Simulation summary

1. alpha-quartz silica, C dopant on a Si site neighboring a C dopant on an O site (CSi–CO), charge +1, spin 1/2, about C1 symmetry, nucleus: O with 2 Si at 1.60 to 1.62 Å, 2.79 Å from the atom with the most spin: r2SCAN on HSE06 geometries (remark: in a test radical the isotropic part was over 25% off the all-electron value) isotropic ¹⁷O hyperfine constant A$_{iso}$ -3.71 MHz, anisotropic part b of the ¹⁷O hyperfine interaction (A∥ = a$_{iso}$ + 2b) -3.16 MHz
2. o-hafnia in Pca2$_1$, oxygen divacancy (VO–VO), charge +1, spin 1/2, on the O site with 3 Hf at a mean 2.10 Å and the O site with 4 Hf at a mean 2.18 Å, about C1 symmetry, nucleus: O with 3 Hf at 2.05 to 2.13 Å, 3.22 Å from the atom with the most spin: HSE06 hybrid DFT (remark: the electron may be partly the host's own) isotropic ¹⁷O hyperfine constant A$_{iso}$ -7.29 MHz, anisotropic part b of the ¹⁷O hyperfine interaction (A∥ = a$_{iso}$ + 2b) -3.73 MHz, nuclear quadrupole coupling constant of ¹⁷O 1.25 MHz, quadrupolar asymmetry parameter η$_Q$ 0.67, net spin within the atom's Voronoi cell 0.044 electrons, local s-channel spin population (PAW-sphere projection) 0.001 electrons
3. alpha-aluminum oxide, O vacancy neighboring a N dopant on an O site (VO–NO), charge 0, spin 1/2, about C1 symmetry, nucleus: O with 4 Al at 1.85 to 1.98 Å, 1.85 Å from the atom with the most spin: DD-PBE0 on HSE06 geometries isotropic ¹⁷O hyperfine constant A$_{iso}$ -15.5 MHz, anisotropic part b of the ¹⁷O hyperfine interaction (A∥ = a$_{iso}$ + 2b) -3.17 MHz, nuclear quadrupole coupling constant of ¹⁷O 2.30 MHz, net spin within the atom's Voronoi cell 0.023 electrons
4. InGaZnO$_4$ (IGZO) in P2/m, Zn vacancy neighboring a W dopant on an In site (VZn–WIn), Ga and Zn ordered in rows, charge +2, spin 1/2, on the In site with 6 O at a mean 2.19 Å, about C1 symmetry, nucleus: O with 1 Zn at 1.99 Å and 3 In at 2.16 to 2.18 Å, 2.92 Å from the atom with the most spin: r2SCAN on HSE06 geometries (remark: not fully relaxed; in a test radical the isotropic part was over 25% off the all-electron value) isotropic ¹⁷O hyperfine constant A$_{iso}$ -4.40 MHz, anisotropic part b of the ¹⁷O hyperfine interaction (A∥ = a$_{iso}$ + 2b) -5.27 MHz